{"compound": "clean copper (111) surface", "system": "reaction HfCp2Me2 → HfC11H13* + CH3* (HfCp2Me2 = bis(cyclopentadienyl)dimethylhafnium) at a full inhibitor layer of 3-hexyne (bound by hexyne → C6H9* + ½ H2; 2.7 per nm²), surface cell area 1.48 nm²", "method": "r2SCAN+rVV10", "remark": "a surface atom is drawn up, over an unknown barrier; an unconfirmed saddle", "atoms-in-molecules (AIM) charge of the reacting Hf atom at the transition state [e]": 1.98, "atoms-in-molecules (AIM) charge of the reacting C atom at the transition state [e]": -0.31}